Q: What does PBEsol (partly with r2SCAN force constants) + T-matrix and Boltzmann transport give for arsenic at a substitutional site (As_{C}) in C (Fd-3m) (q = +1, defect density 1×10²⁰ cm⁻³, without phonon-carrier scattering) (remark: the same calculation in r2SCAN missed its lab check on dopants that give free carriers; from a small supercell, whose images affect the defect strongly)?
A: The lattice contribution to the thermal conductivity at 200 K is 935 W/m-K, the lattice contribution to the thermal conductivity at 400 K is 523 W/m-K and the lattice contribution to the thermal conductivity at 600 K is 447 W/m-K.

Task: estimate the RPBE on rescaled r2SCAN geometries result for a free-standing 0.57 nm thick (110) film of CuAl2 (I4/mcm) (5 atomic layers, both faces Al-terminated and cut 1.35 Å above the next Al layer, with 4.9 N atoms/nm² adsorbed in an ordered layer on the top face, 300 K, current along [001]) (remark: not checked against measurements).
Answer: ballistic conductance normalised to width 4.22 G₀/nm, ballistic conductance per unit area 0.567 ×10¹⁵ S/m², specific ballistic conductance (G/A) divided by its bulk value 0.502, σ/σ_bulk (same constant τ) 0.194 and ballistic conductance normalised by that of the bare film for the same transport direction 0.635

Q: What does PBEsol on rescaled r2SCAN geometries give for cleavage on the (100) plane of RuAl (Pm-3m) (cut between atomic planes 1.49 Å apart, with Ru outermost on one side and Al on the other) (remark: not checked against measurements; may be of another magnetic state)?
A: The relaxed cleavage energy (sum over both faces, 1×1 cell) is 5.95 J/m², the rigid W_sep (both faces together, unrelaxed) is 6.36 J/m² and the peak cohesive stress in unrelaxed cleavage, approximated by the stress at r2SCAN's peak-stress opening is 37.6 GPa.

Q: What does RPBE give for a C dangling bond (backed by three Si) near the interface of SiO2 on the polar faces of 4H-SiC (0.8 Å into the 4H-SiC from interface 2, the C face, (000-1), of 4H-SiC against SiO2, total charge 0, reaction: C-H + HCl → C-Cl + H2) (remark: one path at one site in one model; not checked against measurements)?
A: The forward energy barrier is 6.28 eV, the back-reaction barrier, Eb,rev is 3.71 eV and the reaction energy (negative = exothermic) is 2.56 eV.